DFT results

FePtPdNi in Pmmm (+0.75% biaxial strain parallel to (010)) was studied in DFT (LDA), where its net magnetic moment μ equals 1.1 μB/atom.
Within DFT-PBE, FeRuCo2Ni2 in Pm is found to have a net magnetic moment μ of 1.1 μB/atom.
Within DFT-r2SCAN, cubic perovskite KNiF3 (biaxially strained by +3% in the (001) plane, cell otherwise fixed) is found to have a net magnetic moment μ of 0.0 μB/atom.
Within revPBE, a two-dimensional (2D) nanosheet of CrFeBr6 (under an in-plane biaxial strain of -1.6%) (remark: not the ground state) is found to have a net magnetic moment μ of 1.0 μB/atom.